First-principles data

At the PW6B95-D3(BJ)//ωB97X-D3(BJ) level, a ligand-exchange intermediate for RhCl₃(g) + AlI₃(g) → RhCl₂I(g) + AlClI₂(g) (singlet spin state, old bonds retained alongside the new) (remark: not checked against measurements; a ground state's spin is unsure) shows an enthalpy at 298 K relative to the separated reactants of -240.6 kJ/mol.
According to PBE0-D3(BJ)//ωB97X-D3(BJ), the reactant complex of the gas-phase protolysis Rh(C2H4)2(acac) + HCOOH → Rh(C2H4)2(HCOO) + Hacac (singlet; Hacac: acetylacetone (enol), acac: acetylacetonate) (remark: not checked against measurements) has an enthalpy at 298 K relative to the separated reactants of -36.6 kJ/mol.